Simulation summary

According to PBEsol, half-Heusler ZnLiAs (#216) has an atomic volume of 17.0 Å3/atom.